First-principles data

Q: What does DFT (r2SCAN) give for InS in Pnnm?
A: The hole Fröhlich coupling constant is 0.89 and the electron Fröhlich coupling constant is 0.75.

Task: estimate the DFT (r2SCAN) result for luzonite Ga3AlAs4 in P-43m.
Answer: hole Fröhlich coupling constant 0.18 and electron Fröhlich coupling constant 0.079

Q: What does DFT (r2SCAN) give for InAuSe₂ in P-42₁m?
A: The hole Fröhlich coupling constant is 1.7 and the electron Fröhlich coupling constant is 1.1.

Task: estimate the DFT (r2SCAN) result for β-TaON.
Answer: hole Fröhlich coupling constant 1.5 and electron Fröhlich coupling constant 1.1

Task: estimate the DFT (r2SCAN) result for layered NbLiO₂.
Answer: hole Fröhlich coupling constant 0.80 and electron Fröhlich coupling constant 1.5

Task: estimate the DFT (r2SCAN) result for MoY₆O₁₂ in R-3.
Answer: hole Fröhlich coupling constant 5.0 and electron Fröhlich coupling constant 8.3

Task: estimate the DFT (r2SCAN) result for HT-clinoenstatite MgSiO₃.
Answer: hole Fröhlich coupling constant 5.9 and electron Fröhlich coupling constant 1.9

Task: estimate the DFT (r2SCAN) result for Mg3MoN4 in Pmn21.
Answer: hole Fröhlich coupling constant 1.9 and electron Fröhlich coupling constant 2.4